Simulation summary

When Ru(CO)4 adsorbed on Ru/Si-terminated CsCl-type RuSi(110) precovered with 4.1 CO per nm² (0.97 nm² cell) is calculated with r2SCAN+rVV10//rev-vdW-DF2 (remark: the same calculation in rev-vdW-DF2 missed its lab check on clean surfaces; it may split as it lands), the E_ads (negative if bound) is -3.56 eV and the shift in adsorption energy vs. the clean surface (positive if weaker) is 0.13 eV. When a random O atom in amorphous form of Ga₂O₃ (defect-free) is calculated with r2SCAN with half a core hole (remark: such values missed their lab check; a learned potential made the glass), the mean O K-edge absorption onset over the 5 sites bonded to 4 Ga (cross-section threshold 0.25 Mb, 1 eV broadening, calibrated to the measured ZnO peak) is 532.90 eV, the centroid of the O K-edge X-ray absorption spectrum between 528 and 548 eV, broadened by 1 eV, aligned to the experimental peak of ZnO and averaged over 64 sites is 539.43 eV, the O K-edge absorption centroid (528–548 eV, 1 eV broadening, calibrated to the measured ZnO peak, minimum over 64 sites) is 538.68 eV, the highest O K-edge XAS centroid among 64 sites (528–548 eV window, 1 eV broadening, aligned to the experimental peak of ZnO) is 539.87 eV, the site-to-site variation (1σ) in the O K-edge XAS centroid energy across 64 sites is 0.24 eV and the E_centroid (O K-edge XAS, 528–548 eV, 1 eV broadening, calibrated to expt. ZnO peak, avg. of the 3 sites bonded to 2 Ga) is 538.83 eV. We ran HSE on P vacancy (V_P) near the heterojunction of pseudomorphic In₀.₅Ga₀.₅As with InP(001) (distance from interface 1 into InP = 5.2 Å, 4 bonds to In) (remark: one site in one model; this method missed its lab check) and found that its isotropic part of the 115In hyperfine tensor at the atom with the largest spin, charge state 0 is 3291.8 MHz. When Cu in fcc Ir (at the Σ7 (321)[1̄11] STGB) (substitutional (Ir replaced), solute loading 3.62 atoms per nm²) is calculated with LAK + Landauer transport (remark: the same calculation in r2SCAN missed its lab check on pure metals' clean boundaries; may not be converged), the solute contribution to the specific grain boundary resistance is 0.165 fΩ m², the Sharvin-corrected specific resistance is 0.982 fΩ m², the mean probability of electron backscattering at the interface is 66.0 % and the Landauer conductance per unit area is 0.6720 ×10¹⁵ S/m². We ran r2SCAN on r2SCAN+rVV10 geometries on an F atom (bonded to Si of the surface; one of 3 alike) of reacted NF3 (split into N (on Si) and 3 × F (on Si)) on Si(100)-(2×1), with one NH2 and one H on each dimer, and every NH2 on the same side of the row (coverage 0.85 per nm²) (remark: other products may be lower) and found that its Bader atomic charge q(F) in the electronic ground state is -0.86 e, its final-state partial charge on F from Bader analysis, including the charge of the core hole is -0.04 e, its Bader electrons gained by the adsorbate upon core-hole creation (overestimates the charge transfer) is 0.20 and its spread of the F 1s initial-state shifts across like atoms (highest minus lowest) is 0.48 eV. When He trapped at a vacancy of N in Ti2N (P42/mnm) (He next to 4 Ti) is calculated with r²SCAN, the ħω_min of the three He normal modes (frozen host) is 46 meV, the second-lowest of the three local vibrational mode energies of He (host atoms fixed) is 52 meV and the highest He vibrational frequency ħω in the rigid-lattice approximation is 70 meV. We ran r2SCAN ΔSCF on r2SCAN+rVV10 geometries on a C atom (in C2H6Al; bonded to 3 H and Al, and to Ti of the surface) of reacted AlHMe2 (split into C2H6Al (on Si and Ti) and H (on Si and Ti)) on clean (001)-oriented C54 TiSi₂ surface (surface concentration Γ = 0.64 nm⁻²) (remark: not checked against measurements; the thin slab distorts; the surface is metastable, as it has a lower form; other products may be lower) and found that its core-level C 1s binding-energy shift (relative to C bonded to 3 H and Al in gaseous AlHMe2, after adding the adsorbate-free surface's work function) is -1.59 eV, its initial-state part of the C 1s shift (relative to C bonded to 3 H and Al in gaseous AlHMe2, after adding the adsorbate-free surface's work function) is 1.00 eV and its final-state (screening) part of the C 1s shift (relative to C bonded to 3 H and Al in gaseous AlHMe2, after adding the adsorbate-free surface's work function) is -2.59 eV. When IrCl₃ on the Si-terminated IrSi(011) surface (axes b < a < c) with a precoverage of 8.3 I per nm² (slab area 1.57 × 10⁻¹⁴ cm² per cell) is calculated with rev-vdW-DF2 (remark: the layer rearranges into a higher form than its reference, and a lower one may exist; it may split as it lands), the d(Ir_ads–Si_surf), shortest is 2.29 Å, the shortest Ir_ads–Ir_surf distance is 2.80 Å, the d(Cl_ads–Si_surf), shortest is 2.38 Å and the largest Ir-Cl bond length inside the adsorbate is 2.57 Å. We ran rev-vdW-DF2 on r2SCAN+rVV10 geometries on the reaction Si-O + CH3OH → Si-OCH3 + H-O of one molecule with one Si-O bond in organosilicate glass (SiCOH) with 25% of its bridges as Si-CH₂-Si (Si₃₂C₁₆O₄₈H₃₂ model) (for one 1.63 Å Si–O bond chosen for its low-energy transition state, attacked Si coordinated by 4 O, leaving O by 2 Si, Si–O–Si angle 134°) (remark: barely checked against measurements; the glass is a bond-switching model; probably about 0.2 eV too low, to judge by coupled cluster on molecules) and found that its transition-state energy relative to the gas-phase molecule and pristine glass is 0.73 eV and its activation energy E_a from the lowest-energy pre-reaction state at the bond is 1.19 eV. When a C atom (in a molecule with no bond to the surface; bonded to 3 H and N; one of 6 alike) of intact adsorbed SiH(NMe2)3 on hydroxyl-terminated α-Al₂O₃(0001) at a bridging OH coverage of 15.3 nm⁻² (surface concentration Γ = 0.73 nm⁻²) is calculated with HSE06 ΔSCF on r2SCAN+rVV10 geometries (remark: its lab check passed, but had no case like this), the E_B(C 1s) (adsorbate-free surface E_vac = 0, calibrated to one experimental line) is 289.75 eV. We ran transition-state theory on PBEsol on Mn/Pd(100) (single adatom) (remark: the same calculation in r2SCAN+rVV10 missed its lab check on barriers; the prefactor is assumed, and may be tenfold off) and found that its exchange rate per path with a surface atom at 25 °C is 0.095 s⁻¹, its exchange rate per path with a surface atom at 100 °C is 51 s⁻¹, its exchange rate per path with a surface atom at 250 °C is 67000 s⁻¹ and its exchange rate per path with a surface atom at 400 °C is 3.6e+06 s⁻¹. We ran r2SCAN + harmonic transition-state theory on diffusion of interstitial F in niobium(IV) carbide (Fm3̄m, no. 225) (F replacing C at rest, the C atom kicked out, gas reference F₂ at 1 bar, dilute, no compounds formed) (remark: not checked against measurements; the defect's cell may have distorted, which slightly raises its energy; one saddle of the network is mostly a move of host atoms, with an assumed prefactor) and found that its log10 permeability in atoms/(m·s) at 100 °C is -28.0, its log10 permeability in atoms/(m·s) at 400 °C is -7.6 and its log10 permeability in atoms/(m·s) at 800 °C is 1.9.